Calculated properties

* cubic Li₄Ba₃SrF₁₂ [Im-3m]: r2SCAN electronic permittivity 2.46, lowest optical vibration 66 cm⁻¹, highest vibration at Γ, with the longitudinal shift 518 cm⁻¹
* monoclinic FeRuP₈ [C2]: HSE06 calculated least direct gap 2.01 eV